a-MoO3 surface (4.1 OH nm⁻²) representing the native oxide of molybdenum, (cyclopentadienyl)tris(dimethylamido)hafnium adsorbed, 1.46 nm² cell by optB88-vdW//r2SCAN+rVV10 (remark: not checked against measurements; an electron probably moves on adsorption; its electronic state is in doubt; one patch of a glass that a learned potential made) -> molecular adsorption energy (negative if bound) -1.40 eV
amorphous Si3N4, surface groups: 4.3 NH2/nm² + 4.3 NH/nm², H2O adsorbed on a full inhibitor layer of HCOOH (bound by HCOOH + NH2* → CHO2* + NH3; 4.3 per nm²), 1.16 nm² cell by optB88-vdW//r2SCAN+rVV10 (remark: r2SCAN+rVV10 missed its lab check on layers' densities and losses; one patch of a glass that a learned potential made; the slab has a lower form) -> molecular adsorption energy (negative if bound) -0.51 eV
amorphous SiO2 with 4.1 OH/nm², ethanethiol adsorbed, 1.45 nm² cell by r2SCAN+rVV10 (remark: not checked against measurements; one patch of a glass that a learned potential made; the slab has a lower form) -> molecular adsorption energy (negative if bound) -0.80 eV
bare TiN(100) surface, bis(ethylbenzene)molybdenum adsorbed on a full inhibitor layer of acetic acid (bound by AcOH → C2H3O2* + ½ H2; 5.6 per nm²), 1.78 nm² cell by optB88-vdW//r2SCAN+rVV10 (remark: not checked against measurements) -> molecular adsorption energy (negative if bound) -0.74 eV
bare Ru(0001) surface, tetrakis(ethylmethylamido)hafnium adsorbed on a full inhibitor layer of pyridine (bound by pyridine → pyridine*; 2.5 per nm²), 1.57 nm² cell by optB88-vdW//r2SCAN+rVV10 (remark: not checked against measurements; the inhibitors move aside, over an unknown barrier) -> molecular adsorption energy (negative if bound) -0.74 eV
amorphous Al2O3 with 7.2 OH per nm², carrying the product of O-H* + RuO4 → O-RuO3(OH)*, H2 adsorbed, 1.11 nm² cell by r2SCAN+rVV10 (remark: not checked against measurements; one patch of a glass that a learned potential made; the slab has a lower form) -> molecular adsorption energy (negative if bound) -0.11 eV
bare Mo(110) surface, Mo(CO)6 adsorbed on a full inhibitor layer of trimethylamine (bound by NMe3 → C3H8N* + ½ H2; 3.3 per nm²), 1.54 nm² cell by r2SCAN+rVV10 (remark: not checked against measurements; it binds more strongly between the inhibitors) -> molecular adsorption energy (negative if bound) -0.51 eV
bare W(110), MoCl5 adsorbed on a full inhibitor layer of diethyl sulfide (bound by Et2S → C2H5S* + C2H5*; 2.7 per nm²), 1.48 nm² cell by optB88-vdW//r2SCAN+rVV10 (remark: not checked against measurements; the inhibitors move aside, over an unknown barrier) -> molecular adsorption energy (negative if bound) -3.55 eV
bare Co(0001) surface, butanethiol adsorbed, 0.84 nm² cell by r2SCAN+rVV10 -> molecular adsorption energy (negative if bound) -1.60 eV
Cu2O(100) with 5.6 bridging OH per nm² (a model of copper's native oxide), MoOF4 adsorbed, 1.43 nm² cell by rev-vdW-DF2//r2SCAN+rVV10 (remark: not checked against measurements; an electron probably moves on adsorption) -> molecular adsorption energy (negative if bound) -1.31 eV
amorphous HfO2 with 6.7 OH/nm², hexafluoroacetylacetone (enol) adsorbed, 1.19 nm² cell by rev-vdW-DF2//r2SCAN+rVV10 (remark: not checked against measurements; one patch of a glass that a learned potential made) -> molecular adsorption energy (negative if bound) -0.90 eV
bare Cu(110), aniline adsorbed, 1.08 nm² cell by optB88-vdW//r2SCAN+rVV10 (remark: not checked against measurements) -> molecular adsorption energy (negative if bound) -1.23 eV
wurtzite CoO(0001) with 5.7 bridging OH per nm² (a model of cobalt's native oxide), tetrakis(dimethylamido)hafnium adsorbed on a full inhibitor layer of acetic acid (bound by AcOH + OH* → C2H3O2* + H2O; 5.7 per nm²), 1.40 nm² cell by rev-vdW-DF2//r2SCAN+rVV10 (remark: not checked against measurements; this method nearly closes the oxide's gap) -> molecular adsorption energy (negative if bound) -0.40 eV
disordered RuO2 layer on Ru(0001), with 3.8 OH per nm² (a model of ruthenium's native oxide), MoCl5 adsorbed, 1.57 nm² cell by optB88-vdW//r2SCAN+rVV10 (remark: not checked against measurements; includes a change of the surface's moments; includes a rearrangement of the surface; its electronic state is in doubt; one patch of a glass that a learned potential made) -> molecular adsorption energy (negative if bound) -2.38 eV
hydroxylated m-ZrO2(-111), bridging OH coverage 4.5 nm⁻², HfCl4 adsorbed on a full inhibitor layer of (dimethylamino)trimethylsilane (bound by SiMe3(NMe2) + H* → SiC3H9* + C2H7N; 3.0 per nm²), 1.33 nm² cell by ωB97M-V//r2SCAN+rVV10 (remark: not checked against measurements) -> molecular adsorption energy (negative if bound) -0.40 eV
amorphous Ta2O5 with 4.7 OH per nm², carrying the product of O-H* + MoO2Cl2 → O-MoO2Cl* + HCl, H2 adsorbed, 1.27 nm² cell by ωB97M-V//r2SCAN+rVV10 (remark: not checked against measurements; one patch of a glass that a learned potential made; the precursor's own reaction is doubtful; the reference surface relaxed to a lower form; the slab has a lower form) -> molecular adsorption energy (negative if bound) -0.09 eV